First-principles data

We ran DFT (LDA) on SnV2CGe2 (space group #156) and found that its mean atomic volume is 16 Å^3/atom. We ran DFT (LDA) on Pb2MnFeO6 (space group #123) and found that its net magnetic moment μ is 0.6 μ_B/atom. We ran DFT-PBEsol on K2ZrMoO6 (space group P4/mmm) and found that its mean atomic volume is 13 Å^3/atom. When RuCoNi2Si8 (space group #10) (-3% (001) biaxial strain) is calculated with DFT-PBE, the density of states within about 0.4 eV of the Fermi energy is 0.259 states/eV per atom.